Simulation summary

- BiPF10 [P-1], +2% biaxial strain in the (010) plane: PBE+D3(BJ) cell length a 5.292 Å, lattice parameter b 5.352 Å, c lattice constant 7.518 Å, mass density 3.829 g/cm^3, average nearest-neighbour interatomic distance 1.789 Å, smallest first-neighbour distance of bismuth 1.986 Å
- Y6ScGaN8 [P2/m], -1.2% biaxial strain in the (001) plane: DFT-PBEsol cell length a 5.795 Å, lattice parameter b 3.307 Å, c lattice constant 11.09 Å, mass density 6.019 g/cm^3, average nearest-neighbour interatomic distance 2.322 Å, smallest first-neighbour distance of nitrogen 2.226 Å
- monoclinic Co$_2$IrTiSi$_4$ [Pm, #6]: DFT-PBEsol cell length a 5.128 Å, lattice parameter b 3.686 Å, c lattice constant 5.692 Å, mass density 7.892 g/cm^3, average nearest-neighbour interatomic distance 2.402 Å, ∠(a, c) of the conventional cell 113.1 deg
- CaSrSn2O6 [P4/mmm], at 8 GPa: DFT-PBEsol cell length a 5.634 Å, c lattice constant 3.982 Å, mass density 6.059 g/cm^3, average nearest-neighbour interatomic distance 2.155 Å, smallest first-neighbour distance of tin 1.991 Å, maximum first-shell bond length around tin 1.992 Å
- trigonal Ta$_2$Zn$_4$O$_9$ [P-3c1, #165]: DFT-r2SCAN cell length a 5.183 Å, c lattice constant 14.17 Å, mass density 7.730 g/cm^3, average nearest-neighbour interatomic distance 1.953 Å, smallest first-neighbour distance of oxygen 1.896 Å, maximum first-shell bond length around oxygen 2.312 Å
- orthorhombic Ta$_2$O$_5$ [Cmmm, #65], +2% biaxial strain in the (100) plane: DFT-PBEsol cell length a 3.796 Å, lattice parameter b 13.27 Å, c lattice constant 3.945 Å, mass density 7.382 g/cm^3, average nearest-neighbour interatomic distance 1.951 Å, smallest first-neighbour distance of tantalum 1.917 Å; vs measured: unstrained Ta2O5 (α, tetragonal): density 8.53 g/cm³ (X-ray)
- tetragonal Ni$_2$LuB$_2$C [I4/mmm, #139]: DFT-PBE cell length a 3.474 Å, c lattice constant 10.56 Å, mass density 8.496 g/cm^3, average nearest-neighbour interatomic distance 1.849 Å; vs measured: a = 3.463 Å (298 K)
- tetragonal ordered Ga$_{0.8}$Al$_{0.2}$N [I-4m2, #119]: DFT-PBE cell length a 3.198 Å, c lattice constant 22.56 Å, mass density 5.411 g/cm^3, average nearest-neighbour interatomic distance 1.950 Å, smallest first-neighbour distance of nitrogen 1.913 Å, maximum first-shell bond length around nitrogen 1.973 Å
- tetragonal Bi$_2$HfSrSb$_4$ [P4/mmm, #123], +1% biaxial strain in the (001) plane: DFT-PBEsol cell length a 5.228 Å, c lattice constant 7.982 Å, mass density 8.913 g/cm^3, average nearest-neighbour interatomic distance 3.224 Å, smallest first-neighbour distance of strontium 3.433 Å, maximum first-shell bond length around strontium 3.991 Å
- Ti3Al5 [Pmmm]: DFT-PBEsol cell length a 3.885 Å, lattice parameter b 3.999 Å, c lattice constant 8.057 Å, mass density 3.695 g/cm^3, average nearest-neighbour interatomic distance 2.742 Å
- YCo4P12 [Im-3]: DFT-PBE cell length a 7.793 Å
- orthorhombic NbTaO$_5$ [Pmm2, #25]: DFT-PBE cell length a 3.856 Å, lattice parameter b 13.06 Å, c lattice constant 3.951 Å, mass density 5.903 g/cm^3, average nearest-neighbour interatomic distance 1.888 Å, smallest first-neighbour distance of tantalum 1.857 Å